{"compound": "monoclinic In2AlP2As", "space_group": "Cm", "system": "at 0.5 gigapascals", "method": "DFT-HSE06", "maximum distance from In to its first-shell neighbors [Å]": 2.658, "dilatation ΔV/V [%]": -0.690}